bare W(110) slab, reaction MoCl5 → MoCl4* + Cl* at a full inhibitor layer of pentanenitrile (bound by BuCN → C5H8N* + ½ H2; 2.7 per nm²), 1.48 nm² cell, gas at 10 Pa by transition-state theory on r2SCAN+rVV10 (remark: not checked against measurements; an unconfirmed saddle; the inhibitors move aside, over an unknown barrier; with estimated vibrations) → log10 of the frequency factor for reaction of the adsorbed molecule in s⁻¹ at 400 °C 13.2, decadic logarithm of the rate coefficient in s⁻¹ for reaction out of the adsorbed state at 400 °C 10.7
hexagonal ZnO [#186], Se substituting for O at the I1 intrinsic stacking fault on (0001), charge 0 by PBEsol on r2SCAN geometries (remark: not checked against measurements) → E_seg at the site nearest the fault plane, negative for binding -0.047 eV, ΔE_seg (most favorable site near the fault, negative = segregation favored) -0.057 eV